DFT results

When substitutional Na on the Hf site in HfZrO4 (HZO) (space group Cmmm) (best-case growth conditions for incorporation, μ_Na = -2.29 eV and μ_Hf = -9.21 eV with the elemental standard states as zero) is calculated with r2SCAN with HSE06 band edges (remark: the host itself is unstable; the chemical potentials are unsure; not checked against measurements), the formation energy at the VBM for charge state -1 is 6.81 eV, the formation energy at the VBM for charge state -3 is 8.27 eV and the formation energy for EF in the middle of the band gap is 0.32 eV.
When substitutional Cl on the As site in AlAs (aluminum arsenide) (best-case growth conditions for incorporation, μ_Cl = -2.37 eV and μ_As = -1.25 eV with the elemental standard states as zero) is calculated with r2SCAN with HSE06 band edges (remark: not checked against measurements), the formation energy at the VBM for charge state +2 is -0.03 eV, the formation energy at the VBM for charge state +1 is 1.55 eV, the formation energy at the VBM for charge state 0 is 2.96 eV, the formation energy at the VBM for charge state -1 is 5.43 eV, the formation energy at the VBM for charge state -2 is 7.58 eV and the formation energy for EF in the middle of the band gap is 2.06 eV.